Compound  Space group  Theory  Result  experimental value
β-SiC  -  DFT (PBEsol)  maximum phonon frequency at Γ (simulation cell) 812.2 cm-1  -
S3 Sn2 Te1  R3̄m  DFT (PBEsol)  maximum phonon frequency at Γ (simulation cell) 290.9 cm-1  -
Ba1 O6 Pb1 Sn1 Ti1  F4̄3m  PBE+U  maximum phonon frequency at Γ (simulation cell) 743.1 cm-1  -
chalcopyrite MgSiAs₂  -  DFT (PBEsol)  maximum phonon frequency at Γ (simulation cell) 389.2 cm-1  -
Li4Zn2SiGeO8  Pm  SevenNet-0 (machine-learned potential)  maximum phonon frequency at Γ (simulation cell) 852.6 cm-1  -
Ga1 In1 N2  P4̄m2  DFT (PBEsol)  maximum phonon frequency at Γ (simulation cell) 611.2 cm-1; mixing energy relative to InN and GaN in the F4̄3m structure 46.85 meV per atom  -
cubic BSb  -  DFT (PBE)  maximum phonon frequency at Γ (simulation cell) 613.2 cm-1  -
KAu4Ge2  I4/mcm  PET-OMAD-S (machine-learned potential)  maximum phonon frequency at Γ (simulation cell) 182.9 cm-1  -
Cl3 Mg1 Rb1  P6₃/mmc  DFT (PBE)  maximum phonon frequency at Γ (simulation cell) 368.6 cm-1  -
B2 P1 Sb1  P4̄m2  DFT (PBE)  maximum phonon frequency at Γ (simulation cell) 713.4 cm-1; mixing energy relative to BP and BSb in the F4̄3m structure 142.4 meV per atom  -
C1 Ge10 Si1 Sn4  Pm  GFN1-xTB (tight binding)  maximum phonon frequency at Γ (simulation cell) 441.2 cm-1  -
Al1 As2 In3 P2  Fmm2  DFT (PBE)  maximum phonon frequency at Γ (simulation cell) 377.4 cm-1; mixing energy relative to In₂PAs and Al₂PAs in the P4̄m2 structure 4.845 meV per atom  -
Hf1 O1 S3 Sn1  Cm  SevenNet-l3i5 (machine-learned potential)  maximum phonon frequency at Γ (simulation cell) 639.8 cm-1  -
As1 In4 P2 Sb1  P4̄2m  GFN1-xTB (tight binding)  maximum phonon frequency at Γ (simulation cell) 321.8 cm-1; mixing energy relative to In₄P₃Sb and In₄As₃Sb in the P4̄3m structure -10.25 meV per atom  -
bct C  I4/mmm  DFT (PBE)  maximum phonon frequency at Γ (simulation cell) 1302 cm-1; hole effective mass (harmonic mean over directions) 0.504 m0  C (diamond, Fd-3m): hole mass = 1.1 m_e (single crystal, 1e+16 carriers per cm³, 300 K, type IIb, p-type, optical)
Al1 O6 Pb2 Ta1  Fm3̄m  revPBE  maximum phonon frequency at Γ (simulation cell) 780.0 cm-1; Voigt-Reuss-Hill Poisson ratio ν_VRH 0.280; longitudinal wave speed c_L in a polycrystal 5.397 km/s; polycrystalline shear wave velocity 2.983 km/s; Θ_D (elastic) 425.1 K  -
Au2 Cl1 I5 Rb2  Cm  PET-OMat-S+D3(BJ) (machine-learned potential)  maximum phonon frequency at Γ (simulation cell) 291.8 cm-1; mixing energy relative to RbAuI₃ and RbAuCl₃ in the C2/m structure 1.494 meV per atom  -
CsRbH2  P4/mmm  DFT (PBEsol)  maximum phonon frequency at Γ (simulation cell) 569.4 cm-1; mixing energy relative to CsH and RbH in the Fm3̄m structure 11.35 meV per atom  -
Ti2SiO6  C2  PET-OMat-S (machine-learned potential)  maximum phonon frequency at Γ (simulation cell) 1037 cm-1; mixing energy relative to SiO₂ and TiO₂ in the P3121 structure 2.820 meV per atom  -
Ba1 Hf1 O9 Sr2 Ti2  P3̄m1  DFT (PBE)  maximum phonon frequency at Γ (simulation cell) 804.6 cm-1  -
Ga2Al2As3P  Fmm2  SevenNet-0 (machine-learned potential)  maximum phonon frequency at Γ (simulation cell) 367.8 cm-1; mixing energy relative to GaAlP₂ and GaAlAs₂ in the P4̄m2 structure -1.780 meV per atom  -
zincblende AlAs  -  RPBE  maximum phonon frequency at Γ (simulation cell) 370.8 cm-1  -
Ba2 Hf1 O9 Sr1 Ti2  P3m1  DFT (PBE)  maximum phonon frequency at Γ (simulation cell) 779.2 cm-1  -
paraelectric LiTaO₃  -  DFT (PBEsol)  maximum phonon frequency at Γ (simulation cell) 907.6 cm-1  -